Within vdW-DF, lanthanum scandium tantalum oxide (LaScTa2O8) (Cm) is found to have a calculated largest eigenvalue gap in the neighborhood of the Fermi level of 3.347 eV and a calculated energy gap between occupied and unoccupied states of 3.347 eV. cadmium zinc oxide (CdZn2O3) (P3m1) was studied in HSEsol, where its calculated largest eigenvalue gap in the neighborhood of the Fermi level equals 1.317 eV and its calculated energy gap between occupied and unoccupied states equals 1.317 eV. Within DFT (PBEsol), germanium on the aluminum site (Ge_Al) in magnesium indium aluminum oxide (MgInAlO4) (Imma) (1 in 4) is found to have a calculated largest eigenvalue gap in the neighborhood of the Fermi level of 2.078 eV and a calculated energy gap between occupied and unoccupied states of 0.000 eV. ordered ZnSe0.25Te0.75 (Amm2) was studied in HSE06@PBE, where its calculated largest eigenvalue gap in the neighborhood of the Fermi level equals 1.531 eV and its calculated energy gap between occupied and unoccupied states equals 1.531 eV. Within hybrid DFT (HSE06), ordered GaSe0.625S0.375 (P3m1) is found to have a calculated largest eigenvalue gap in the neighborhood of the Fermi level of 1.970 eV and a calculated energy gap between occupied and unoccupied states of 1.970 eV. Within DFT (LDA), a neutral vacancy on the oxygen sublattice (V_O) (site 1 of 5) in Y2HfSiO7 (Cm) (33-atom cell) is found to have a calculated largest eigenvalue gap in the neighborhood of the Fermi level of 2.973 eV and a calculated energy gap between occupied and unoccupied states of 1.556 eV. ordered Ge0.5Si2.5N4 (I-4) was studied in PBE+D3, where its calculated largest eigenvalue gap in the neighborhood of the Fermi level equals 3.666 eV and its calculated energy gap between occupied and unoccupied states equals 3.666 eV. WMoS3Te (P3m1) was studied in PBE+D3(BJ), where its calculated largest eigenvalue gap in the neighborhood of the Fermi level equals 0.506 eV and its calculated energy gap between occupied and unoccupied states equals 0.506 eV. Pb substituting for Al in calcite-type AlBO3 (R-3c) (1 in 8) was studied in DFT (r2SCAN), where its calculated largest eigenvalue gap in the neighborhood of the Fermi level equals 4.567 eV and its calculated energy gap between occupied and unoccupied states equals 0.454 eV. Within DFT (PBEsol), magnesium on the aluminum site (Mg_Al) in ordered Ga0.5Al0.5N (Pmc21) (1 in 8) (remark: doubtful: the moment doesn't fit the electron count, so bands are partly filled on this k-mesh) is found to have a calculated largest eigenvalue gap in the neighborhood of the Fermi level of 2.707 eV and a calculated energy gap between occupied and unoccupied states of 0.000 eV. Within hybrid DFT (HSE06), a neutral vacancy on the nitrogen sublattice (V_N) (site 1 of 2) in beta-silicon nitride (42-atom cell) is found to have a calculated largest eigenvalue gap in the neighborhood of the Fermi level of 3.132 eV, a calculated energy gap between occupied and unoccupied states of 0.000 eV, a M_tot per cell of 1 μ_B and a maximum atom-resolved spin moment of 0.111 μ_B. As measured, undoped Si3N4 (amorphous) has a band gap of 5.0 eV (298 K). Within PBEsol0, GaAs (P3m1) is found to have a calculated largest eigenvalue gap in the neighborhood of the Fermi level of 2.129 eV and a calculated energy gap between occupied and unoccupied states of 2.129 eV. In experiments on GaAs (F-43m), the band gap is 1.42 eV (300 K, bulk). Na3OCl (Pm-3m) was studied in DFT (r2SCAN), where its calculated largest eigenvalue gap in the neighborhood of the Fermi level equals 2.722 eV and its calculated energy gap between occupied and unoccupied states equals 2.722 eV. Within mBJ, neutral interstitial hydrogen (H_i) in magnesium orthotellurate (Mg3TeO6) (R-3) (40-atom cell) is found to have a calculated largest eigenvalue gap in the neighborhood of the Fermi level of 3.809 eV and a calculated energy gap between occupied and unoccupied states of 0.000 eV. Bismuth on the tantalum site (Bi_Ta) in lithium tantalum niobium oxide (Li2TaNbO6) (Amm2) (1 in 4) was studied in HSE06@PBE (remark: doubtful), where its calculated largest eigenvalue gap in the neighborhood of the Fermi level equals 2.941 eV. HfSnGe2Si2N8 (P1) was studied in HSE06@PBE, where its calculated largest eigenvalue gap in the neighborhood of the Fermi level equals 2.874 eV and its calculated energy gap between occupied and unoccupied states equals 2.874 eV. BaPbHf2O6 (Pmm2) was studied in DFT (r2SCAN), where its calculated largest eigenvalue gap in the neighborhood of the Fermi level equals 3.907 eV and its calculated energy gap between occupied and unoccupied states equals 3.907 eV. Tellurium on the chlorine site (Te_Cl) (next to 6 K) in cesium potassium chloride (CsK5Cl6) (C2/m) (5.56% Te) was studied in mBJ (remark: doubtful), where its calculated largest eigenvalue gap in the neighborhood of the Fermi level equals 3.896 eV. ordered Ge0.75Si0.25 (Cm) was studied in HSE06@PBE, where its calculated largest eigenvalue gap in the neighborhood of the Fermi level equals 0.874 eV and its calculated energy gap between occupied and unoccupied states equals 0.874 eV. Mg substituting for Ga (site 2 of 2) in InGa2N3 (P63mc) (1 in 12) was studied in optB88-vdW, where its calculated largest eigenvalue gap in the neighborhood of the Fermi level equals 0.716 eV and its calculated energy gap between occupied and unoccupied states equals 0.000 eV. P substituting for S in Zn2SeS (P-4m2) (1 in 8) was studied in DFT (PBEsol), where its calculated largest eigenvalue gap in the neighborhood of the Fermi level equals 1.378 eV and its calculated energy gap between occupied and unoccupied states equals 0.000 eV. Within DFT (PBEsol), a neutral zirconium antisite on the hafnium site (Zr_Hf) (next to 2 S and 4 Se) in a sheet of Hf2ZrS3Se3 (27-atom cell) is found to have a calculated largest eigenvalue gap in the neighborhood of the Fermi level of 0.654 eV and a calculated energy gap between occupied and unoccupied states of 0.654 eV. Within DFT (PBEsol), a neutral calcium antisite on the lithium site (Ca_Li) in lithium calcium nitride (LiCaN) (Pnma) (24-atom cell) is found to have a calculated largest eigenvalue gap in the neighborhood of the Fermi level of 1.442 eV and a calculated energy gap between occupied and unoccupied states of 0.000 eV. magnesium cadmium zinc oxide (MgCdZnO3) (P1) was studied in DFT (PBE), where its calculated largest eigenvalue gap in the neighborhood of the Fermi level equals 0.868 eV and its calculated energy gap between occupied and unoccupied states equals 0.868 eV.